DFT results

HSE06 ΔSCF on r2SCAN geometries run on amorphous Ga-Zn-O with Ga:Zn = 5:1, O atom (neighbours Ga at 1.86 Å (which has 3 O), Ga at 1.87 Å (4 O), Ga at 2.18 Å (4 O); 2.77 Å from the defect) at an O vacancy with one H 2.4 Å away (charge -1; as H on metal; the missing O was bonded to 2 Ga and 1 Zn; the metals nearest to the vacant site are Ga at 1.5 Å, Zn at 1.7 Å, Ga at 2.1 Å, Ga at 2.6 Å and Ga at 2.9 Å) (remark: not checked against measurements; a learned potential made the glass; metals trap two of the electrons; without the cell's charged background, about 0.2 eV higher per unit of positive charge) finished: core-level O 1s binding-energy shift (relative to its element's mean in the defect-free film) = -0.56 eV
DFT-PBEsol run on polar orthorhombic (Pca21) Hf0.75Zr0.25O2 with Ca on 3.12% of the cation sites and compensating vacancies on 1.56% of the O sites, zero stress, one Hf23Zr8CaO63 SQS supercell, coherent switching, oxygen moving across the cation planes, Pbcm pathway (remark: the same calculation in r2SCAN+rVV10 missed its lab check; real films switch at far lower fields) finished: intrinsic coercive field from the path's steepest slope (forward) = 17.8 MV/cm, intrinsic coercive field from the path's steepest slope (backward) = 17.9 MV/cm